DFT results

Compound, System, Functional, Remark, "Classical electron trapping barrier from configuration-coordinate potential energy curves, defect charge +1 before capture [eV]", Marcus activation energy for electron capture by the defect in charge state +1 [eV], Hole capture barrier from Marcus theory (initial charge state 0) [eV]
α-GaN, "Zn_Ga–v_Ga, net spin 1 μB at charge +1 and 0 μB at charge 0", DD-r²SCAN, "the same atoms are lower as another defect; the carrier changes its orbital on the way; such barriers missed their lab check, and real ones can be far lower", 0.92, 1.01, 0.21